First-principles data

## YCrF6 (space group Fm-3m, no. 225), on the lattice of YTiF6
HSE06 results
computed band gap: 5.64 eV

## damiaoite (PtIn2)
PBEsol results
computed band gap: 0.00 eV

## PdPtBr6 (space group R-3, no. 148)
vdW-DF-cx results
remark: doubtful: a missing or small moment may come from starting with too little spin, or none
computed band gap: 0.00 eV

## Cs2S (space group Fm-3m, no. 225)
HSE06 results
computed band gap: 2.87 eV

## CsIF2 (space group P63/mmc)
DD-r2SCANH+SOC results
computed band gap: 6.05 eV

## Ti8NbVCo2 (space group I4/mmm, no. 139), +1% biaxial strain in the (001) plane
HSEsol+SOC results
computed band gap: 0.00 eV

## Mg3Y6Cu2Ni (space group Cmmm, no. 65), +1% biaxial strain in the (010) plane
optB88-vdW results
computed band gap: 0.00 eV

## NiO2F2 (space group P-1), -2.4% uniaxial strain along [010]
PBEsol+DMFT results
computed band gap: 0.68 eV